Calculated properties

Calculations on vanadium incorporated on the chromium sublattice (site 1 of 2) in chrome carbide (Cmcm) (substituted fraction x = 1/18) with r2SCAN yield a DOS within ~0.4 eV of E<sub>F</sub> of 0.728 states/eV per atom.
With r2SCAN, we obtain for the (110) surface of VNbO4 (C2/c) (8.8 Å film) a magnetic moment per atom of 0.3 μB per atom.
With HSE06, we obtain for Ba2BiSbO6 (C2/m) a calculated VBM–CBM gap of 2.8 eV.
With r2SCAN, we obtain for the (110) surface plane of CdBeSe<sub>2</sub> (I-42d) (6.0 Å thick film) a conduction band minimum below the vacuum level of 3.6 eV.
With PBEsol, we obtain for the (001) surface plane of perovskite calcium iridate (10.5 Å thick film) a DOS within ~0.2 eV of E<sub>F</sub> of 0.700 states/eV per atom.
With r2SCAN, we obtain for tantalum incorporated on the calcium sublattice in Cu<sub>2</sub>CaO<sub>3</sub> (Pmmn) (substituted fraction x = 1/8) a substitution energy E<sub>sub</sub> of -0.7 eV.
Calculations on rock-salt ruthenium monohydride with PBEsol+DMFT yield a largest persistent d-electron local moment in the paramagnet of 0.125 μB, a maximum instantaneous local moment of a d shell of 1.548 μB and a quasiparticle mass enhancement of 1.209.
With PBEsol, we obtain for the (100) surface of Ni4Cu3Al (I4/mmm) (9.0 Å film) a DOS within ~0.2 eV of E<sub>F</sub> of 0.744 states/eV per atom.